| crystal | symmetry | functional | average volume per atom [Å³/atom] |
|---|---|---|---|
| Tl2ZnF4 | I4/mmm | GGA-PBEsol | 16.5 |